Simulation summary

| compound | space group | system | functional | remark | ⁷⁵As isotropic hfcc [MHz] | ⁷⁵As anisotropic hyperfine constant b (A∥ = a + 2b) [MHz] |
|---|---|---|---|---|---|---|
| zincblende gallium monoarsenide | F-43m, cubic | Si-for-As substitution neighboring a Ga antisite on the As site, charge +1, spin 1, about Cs symmetry, nucleus: As with 4 Ga at 2.42 to 2.47 Å, 4.03 Å from the atom with the most spin, mean of 2 alike | HSE06 hybrid DFT | the ground state is unsure; the isotropic part lacks core polarization; in a test radical the isotropic part was over 25% off the all-electron value | 7.76 | 11.1 |
| wurtzite GaN | P63mc | As on N's site next to P on N's site, charge +1, spin 1/2, about C1 symmetry, nucleus: As with 4 Ga at 2.29 to 2.35 Å, part of the defect and with the most spin | PBEsol on HSE06 geometries | the isotropic part lacks core polarization; in a test radical the isotropic part was over 25% off the all-electron value | 104 | 110 |